First-principles data

Calculations on atomic Cl on the TiN(100) surface (Cl at its most stable site, 1.4 atoms/nm²) with r²SCAN+rVV10 on rescaled rev-vdW-DF2 geometries (remark: the same calculation in rev-vdW-DF2 missed its lab check on pure metals) yield an E_ads(Cl) with μ_Cl = E(HCl, g) − ½ E(H2, g), negative if exothermic of -1.83 eV.
With r²SCAN+rVV10 on rescaled rev-vdW-DF2 geometries, we obtain for the atomic S adsorbate on the Si-terminated PtSi (011) facet (with b < a < c, S loading of 1.3 atoms/nm², in its most stable site) (remark: the same calculation in rev-vdW-DF2 missed its lab check on pure metals) a sulfur chemisorption energy (gas reference: H2S minus H2, exothermic negative) of -1.03 eV.
Calculations on P/Ru(10-15) (stepped surface) (P at its most stable site, 1.0 atoms/nm²) with RPBE on rescaled rev-vdW-DF2 geometries (remark: the same calculation in rev-vdW-DF2 missed its lab check on pure metals) yield an adsorption energy for PH3(g) + * → P* + 3/2 H2(g) (negative if exothermic) of -2.47 eV.
Calculations on atomic Cl on the Si-terminated IrSi(011) surface (axes b < a < c, 1.3 Cl atoms/nm², most stable site) with r²SCAN+rVV10 on rescaled rev-vdW-DF2 geometries (remark: the same calculation in rev-vdW-DF2 missed its lab check on pure metals) yield an E_ads(Cl) with μ_Cl = E(HCl, g) − ½ E(H2, g), negative if exothermic of -1.48 eV.
Calculations on a single Ar atom on a pristine freestanding 1H-WSe2 monolayer with r²SCAN+rVV10 (remark: r2SCAN+rVV10 missed its lab check on the few such cases measured) yield a physisorption energy (negative if bound) of -0.096 eV.
With rev-vdW-DF2 on r²SCAN+rVV10 geometries, we obtain for one Ne atom on free-standing pristine monolayer InSe (remark: r2SCAN+rVV10 missed its lab check on the few such cases measured) a physisorption energy (negative if bound) of -0.025 eV and an energy at the minimum within the aperture relative to the separated gas and sheet of 0.94 eV.
With rev-vdW-DF2, we obtain for the atomic F adsorbate on the Sc-terminated ScSi (010) facet (c < a < b setting, F coverage 1.7 nm⁻², lowest-energy site) (remark: this method missed its lab check on pure metals) an E_ads(F) with μ_F = E(HF, g) − ½ E(H2, g), negative if exothermic of -2.31 eV.
With r²SCAN+rVV10 on rescaled rev-vdW-DF2 geometries, we obtain for atomic S on the Pd(111) surface (1.7 S atoms/nm², most stable site) (remark: the same calculation in rev-vdW-DF2 missed its lab check on pure metals) a sulfur chemisorption energy (gas reference: H2S minus H2, exothermic negative) of -2.01 eV.
Calculations on one NO molecule on a suspended 1H-MoS2 monolayer with a MoS₆ vacancy (one Mo plus its six S neighbours) with r²SCAN+rVV10 (remark: r2SCAN+rVV10 missed its lab check on the few such cases measured; the molecule can also react with the sheet) yield a physisorption energy (negative if bound) of -0.152 eV.
Calculations on atomic S on the ferromagnetic Co(0001) surface (2.1 S atoms/nm², most stable site) with r²SCAN+rVV10 on rescaled rev-vdW-DF2 geometries (remark: the same calculation in rev-vdW-DF2 missed its lab check on pure metals) yield a sulfur chemisorption energy (gas reference: H2S minus H2, exothermic negative) of -1.98 eV.
With rev-vdW-DF2, we obtain for B adsorbed on Co/Si-terminated CoSi2(110) (B at its most stable site, 1.2 atoms/nm²) (remark: this method missed its lab check on pure metals) an adsorption energy for BH3(g) + * → B* + 3/2 H2(g) (negative if exothermic) of -0.21 eV.
Calculations on atomic P on the Si-terminated TaSi2(10-12) surface (1.0 P atoms/nm², most stable site) with rev-vdW-DF2 (remark: this method missed its lab check on pure metals) yield an adsorption energy for PH3(g) + * → P* + 3/2 H2(g) (negative if exothermic) of -1.47 eV.
With HSE06-D3(BJ)//r²SCAN+rVV10, we obtain for the reaction AlCH3(g) → AlCH3* (adsorption of a growth species) on clean AlN(000-1)-(2×2) surface with Al adatoms (1.00 nm² slab cell) (remark: not checked against measurements) a ΔE_ads (negative when energetically favorable) of -4.39 eV.
With rev-vdW-DF2//r²SCAN+rVV10, we obtain for the reaction As4(g) → As4* (adsorption of a growth species) on clean AlAs(110) (1.36 nm² cell) (remark: not checked against measurements) a ΔE_ads, negative for binding of -0.81 eV.
Calculations on the reaction GaH(g) → GaH* (adsorption of a growth species) on clean InN(000-1)-2×2 with In adatoms (1.30 nm² cell) with RPBE//r²SCAN+rVV10 (remark: not checked against measurements; a bond of the slab itself opens) yield a ΔE_ads (negative when energetically favorable) of -3.25 eV.
With r²SCAN+rVV10 on rescaled rev-vdW-DF2 geometries, we obtain for O adsorbed on Si/Ti-terminated TiSi(210) (axes b < c < a, 1.0 O atoms/nm², most stable site) (remark: the same calculation in rev-vdW-DF2 missed its lab check on pure metals) an oxygen chemisorption energy (gas reference: H2O minus H2, exothermic negative) of -1.68 eV.
With r²SCAN+rVV10 on rescaled rev-vdW-DF2 geometries, we obtain for F adsorbed on Si/Ti-terminated Ti5Si3(0001) (F at its most stable site, 2.1 atoms/nm²) (remark: the same calculation in rev-vdW-DF2 missed its lab check on pure metals; the slab may have a lower magnetic state; not fully relaxed) an E_ads(F) with μ_F = E(HF, g) − ½ E(H2, g), negative if exothermic of -2.84 eV.
With RPBE//r²SCAN+rVV10, we obtain for the reaction InCl(g) → InCl* (adsorption of a growth species) on clean GaAs(111)B-2×2 (1.66 nm² cell) (remark: not checked against measurements; a bond of the slab itself opens) a ΔE_ads (negative when energetically favorable) of -0.01 eV.
Calculations on atomic B on the ferromagnetic Ni(111) surface (2.1 B atoms/nm², most stable site) with r²SCAN+rVV10 on rescaled rev-vdW-DF2 geometries (remark: the same calculation in rev-vdW-DF2 missed its lab check on pure metals) yield an adsorption energy for BH3(g) + * → B* + 3/2 H2(g) (negative if exothermic) of -0.40 eV.
Calculations on one H2O molecule on free-standing monolayer h-BN with a triangular 16-atom hole (ten B and six N) whose 12 rim atoms are replaced by O (the relaxed defect's two sides differ, and one is called the upper) with r²SCAN+rVV10 (remark: r2SCAN+rVV10 missed its lab check on the few such cases measured) yield an E_ads in the upper-side physisorption well (negative = bound) of -0.360 eV, an energy at the minimum within the aperture relative to the separated gas and sheet of -0.34 eV, a translocation barrier from the upper-side physisorption well of 0.071 eV and an overall translocation barrier relative to the in-pore binding site of 0.045 eV.
With rev-vdW-DF2 on r²SCAN+rVV10 geometries, we obtain for one N2 molecule on free-standing pristine graphene (remark: r2SCAN+rVV10 missed its lab check on the few such cases measured) a physisorption energy (negative if bound) of -0.117 eV.